When the transition state of the gas-phase reaction HfCpCl3 + cyclo[CH2SiH2CH2SiH2] → Hf(CH2SiH2CH2SiH2(cyclo[CHCHCHCHCH]))Cl3 (singlet path; second reactant: a molecular model of a carbosilane ring of two Si; surface modeled: a low-k organosilicate) is calculated with ωB97X-D3(BJ) (remark: another of the model's groups binds in the highest saddle, which may lie too low), the length of the extra hafnium-hydrogen bond connecting the two reaction partners is 2.15 angstrom and the Mayer bond order of the additional Hf–H bond between the two reactants is 0.23.

We ran ωB97X-D3(BJ) on the ligand redistribution HfH3Cl(g) + AlH3(g) → HfH4(g) + AlH2Cl(g) and found that its newly formed Hf–H bond distance in product 1 is 1.85 angstrom, its Mayer bond index for the Hf-H bond formed in the first product is 0.96, its charge on Hf in the first product from Hirshfeld population analysis is 0.76 e, its length of the new aluminum–chlorine bond in the second reaction product is 2.10 angstrom, its Mayer's bond order for the new aluminum-chlorine bond in the second-listed product is 1.18 and its net charge on Al in the second product from Hirshfeld population analysis is 0.52 e.